formula & system & method & remark & reaction energy per molecule (from the uncoated surface and the gas, negative if favourable) [eV] & work function of the uncoated surface [eV] \\
\hline
pristine Co(0001) & ordered monolayer of the alcohol C18H38O (R-OH → RO* + ½ H2, R = octadecyl), surface density 4.76 molecules per nm², 1 in each cell & BEEF-vdW on rev-vdW-DF2 geometries & not checked against measurements & -1.54 & 5.14 \\